r²SCAN predicts that Ag1 Mg1 Pd1 Pt1 (Pmmm) has a DOS near EF (about ±0.4 eV) of 0.359 states/eV per atom.

LDA predicts that the (100) surface of LaCuZnGa2 (I-4m2) (4.3 Å film) (remark: doubtful: it includes the strain energy of another functional's geometry) has a surface energy γ of 1.4 J/m².

r²SCAN gives the neutral Pb vacancy (VPb) (site 3 of 3) in Cd1 Pb6 Te7 (I4/mmm) (vs. pure elements, 28 atoms/cell) (remark: doubtful: it includes the strain energy of another functional's geometry) an E_f of 2.3 eV.

HSE06 gives a Na atom occupying a Sr lattice site (NaSr) in Au1 Sb1 Se3 Sr1 (P21/m) (substituted fraction x = 1/4) (remark: doubtful: it includes the strain energy of another functional's geometry) a substitutional energy of 2.3 eV.

r2SCAN+rVV10 gives a Mn atom occupying a Pd lattice site (MnPd) in Pd1 Te5 (P2/m) (substituted fraction x = 1/4) (remark: doubtful: it includes the strain energy of another functional's geometry) a substitutional energy of 0.0 eV.

r²SCAN gives Al1 Ba2 In7 (P-4m2) a unit-cell parameter a of 4.925 Å and a unit-cell parameter c of 12.12 Å.

rVV10 predicts that Ni2 Ta1 Te3 (P21/m) has a volume per atom of 24 Å³/atom.

r²SCAN predicts that Al4 Ga1 In3 N6 P2 (Cm) has a volume per atom of 14 Å³/atom.

r²SCAN gives a La atom occupying a Sr lattice site (LaSr) in Ag4 Ga1 Sn3 Sr2 (C222) (substituted fraction x = 1/6) a substitutional energy of -0.6 eV.

PBEsol gives the (100) surface of Ag3 P1 Se4 (Pmn21) (thickness t = 7.8 Å) a surface energy γ of 0.3 J/m².

PBEsol gives the (100) surface of Ca1 Ni4 Sb2 (P42/mnm) (thickness t = 11.3 Å) a theoretical energy gap of 0.0 eV.

PBEsol gives B substituting for C (site 1 of 3) in CrZrTaC3 (Imm2) (1 in 15) a DOS near EF (about ±0.4 eV) of 0.472 states/eV per atom, a spin polarization around the Fermi energy of 34.58 %, a net spin magnetic moment per cell of 8.568 Bohr magnetons and a largest atomic spin magnetic moment of 1.769 Bohr magnetons.

LDA gives the (110) surface of Co1 Ga2 Ir1 (P4/mmm) (thickness t = 6.3 Å) a DOS near EF (about ±0.2 eV) of 0.907 states/eV per atom, a spin polarization around the Fermi energy of -39.95 % and a largest atomic spin magnetic moment of 0.519 Bohr magnetons.

r2SCAN+D3(BJ) predicts that the (110) surface of Pd4 Rh1 Ti5 (P4/mmm) (thickness t = 8.0 Å) has a DOS near EF (about ±0.2 eV) of 1.327 states/eV per atom.

N12 gives a Fe atom occupying a Si lattice site (FeSi) in chalcopyrite cadmium silicon arsenide (I-42d) (25% Fe doping) (remark: doubtful: the moment doesn't fit the electron count, so bands are partly filled on this k-mesh) a net spin magnetic moment per cell of 2.209 Bohr magnetons and a largest atomic spin magnetic moment of 2.102 Bohr magnetons.

r²SCAN gives the (11-20) surface of Li2 N2 Ti1 (P-3m1) (thickness t = 6.1 Å) an E_vac − E_CBM of 1.9 eV.